bare Ta(110), surface Ta atom (bonded to H and 10 Ta; 0.1 Å below the adsorbate-free surface's top heavy atom) beside reacted AlMe3 (split into C2H5Al (on Ta), H (on Ta) and CH3 (on Ta)), coverage 0.81 per nm² by r2SCAN on r2SCAN+rVV10 geometries (remark: other products may be lower) => ground-state partial charge on Ta from Bader analysis 0.15 e, q$_{Bader}$(Ta) with the core hole (hole charge included) -0.57 e
structurally distorted (100)-oriented cubic TaN with a bare surface, surface Ta atom (bonded to 5 N, and to C of the adsorbate; 0.6 Å below the adsorbate-free surface's top heavy atom) beside intact adsorbed AlMe2Cl, surface concentration Γ = 0.65 nm⁻² by r2SCAN on r2SCAN+rVV10 geometries (remark: the thin slab distorts; the surface is metastable, as it has a lower form) => ground-state partial charge on Ta from Bader analysis 1.71 e, q$_{Bader}$(Ta) with the core hole (hole charge included) 1.20 e